Calculations on Ag7CuMnGa7O8S8 (space group P1, No. 1) with DFT (r2SCAN) yield a shear modulus of 13 GPa and a modulus of elasticity in tension of 36 GPa.

With DFT (r2SCAN), we obtain for Nd3Y4Pt3 (space group P63mc, No. 186) (remark: 4f moments left out) a maximum local magnetic moment of 0.16 Bohr magnetons, a Js of 0.11 T, a magnitude of the spin polarisation of the Fermi-level density of states of 15 % and an energy of the lowest non-ferromagnetic order relative to the ferromagnetic state of 16 meV per magnetic atom.

Calculations on a neutral S vacancy defect in Lu2Sn2S5 (space group P-3m1, No. 164) (S-rich growth conditions) with HSE06+D3 yield a defect formation enthalpy ΔHf of 2.16 eV.

Calculations on Ag32SbO16N15S8 (space group P1, No. 1) with DFT (r2SCAN) yield a volume of 15.6 Å^3/atom.